Calculated properties

Crystal  Space group  System  Theory  Result  observed
ScIn3O6  P-3m1  +1.6% uniaxial strain along [11-20]  DFT-PBE  lattice constant a 3.532 Å; lattice constant c 12.52 Å; density 5.886 g/cm³; mean distance to the nearest neighbour 2.140 Å; shortest distance from O to its first shell of neighbours 2.053 Å; longest distance from O to its first shell of neighbours 2.295 Å  -
orthorhombic Fe2CoNi  Pmm2, orthorhombic  applied [001]–[010] shear of +3.6%  DFT-PBE  density of states within about 0.4 eV of the Fermi level 1.103 states/eV per atom; spin polarisation near the Fermi level -23.69 %; largest spin moment on one atom 2.506 μB  -
2H-silicon carbide  -  wurtzite input cell  DFT-PBE  lattice constant a 3.092 Å; lattice constant c 5.074 Å; density 3.170 g/cm³; mean distance to the nearest neighbour 1.893 Å; shortest distance from Si to another atom 1.893 Å  a = 3.08, c = 5.05 Å (2H (wurtzite)), density 3.2 g/cm³ (2H wurtzite, single crystal, X-ray density, X-ray diffraction)
tetragonal Ti3MoRuCo  P4mm, tetragonal  -0.5% equibiaxial strain in (001)  DFT-PBE  lattice constant a 3.063 Å; lattice constant c 9.259 Å; density 7.640 g/cm³; mean distance to the nearest neighbour 2.644 Å; shortest distance from Mo to its first shell of neighbours 2.679 Å; longest distance from Mo to its first shell of neighbours 2.703 Å  -
CuBSe2  P3m1  -  PET-OMAD-S (machine-learned potential)  energy of formation 0.07 eV per atom  -
monoclinic AgCuIn  Cm, monoclinic  +2% equibiaxial strain in (001)  DFT (r2SCAN)  volume 16.9 Å³ per atom  -
monoclinic Ge4SSeTe2  Pm, monoclinic  -  rev-vdW-DF2  mean electron mass 0.18 electron masses  -
cubic MgLiSn  F-43m, cubic  -  PET-OMAD-S (machine-learned potential)  lowest optical phonon at the zone centre (negative if imaginary) 156.3 cm⁻¹  -